Q: What does DD-RSH-CAM give for C8H8N4O2 (P21/c, monoclinic) (at 1.5 GPa)?
A: The calculated Eg^dir is 7.359 eV.